Computed values

Q: What does r2SCAN meta-GGA give for Fe3Al2Ge (space group #164)?
A: The calculated band gap is 0.00 eV.

Task: estimate the HSE06 hybrid DFT result for MgSn2O5 (space group #15).
Answer: calculated band gap 3.82 eV

Task: estimate the r2SCAN meta-GGA result for Fe2Co3Ga (space group P-3m1).
Answer: formation energy -0.25 eV/atom

Task: estimate the r2SCAN meta-GGA result for the (0 1 0) face of Ca2NiIrO6 (space group #14).
Answer: ionization energy 5.78 eV

Q: What does r2SCAN+rVV10 give for Na4Ba3P4 (space group Immm)?
A: The formation energy is -0.91 eV/atom.

Q: What does r2SCAN meta-GGA give for RbPrMn4P4 (space group #123)?
A: The formation energy is -0.85 eV/atom.

Q: What does r2SCAN meta-GGA give for the (21-31) face of YCuAl (space group #189)?
A: The surface energy is 1.48 J/m2.

Task: estimate the r2SCAN meta-GGA result for Ag2CdSiTe3Se (space group #1).
Answer: bulk modulus 44 GPa